DFT results

r2SCAN meta-GGA run on Hg4 S1 Se2 Te1 [R3m, No. 160] finished: volume = 30.1 Å³ per atom